Calculated properties

| Formula | Method | Al-F bond length in the transition state (breaking bond) [Å] | Magnitude of the imaginary frequency at the transition state in the rigid-slab approximation [cm^-1] | net adsorbate charge at the transition state from Bader analysis [e] | ΔE$_{ZPE}$‡ for the forward reaction [eV] |
|---|---|---|---|---|---|
| elementary step AlClF* + * → AlCl* + F* on NiAl(100) with Al termination | rev-vdW-DF2 | 2.91 | 68 | -1.20 | -0.01 |
| decomposition of surface-bound Al(CH$_{3}$)F to surface-bound Al(CH$_{3}$) and fluorine adatom on Pt(111) | rev-vdW-DF2 | 3.59 | 91 | 0.85 | -0.05 |
| Al(CH$_{3}$)$_{3}$–F bond-breaking step Al(CH$_{3}$)$_{3}$F* → Al(CH$_{3}$)$_{3}$* + F* on Al-terminated D023-ZrAl$_{3}$(110) | rev-vdW-DF2 | 2.09 | 43 | -1.18 | -0.02 |
| the reaction Al(CH3)F2* → Al(CH3)F* + F* on Rh(100) | rev-vdW-DF2 | 2.50 | 159 | 0.00 | -0.03 |